DFT results

## AlLaS3 (space group Pna2_1)
r²SCAN+rVV10 results
rigidity modulus: 28 GPa
modulus of elasticity: 73 GPa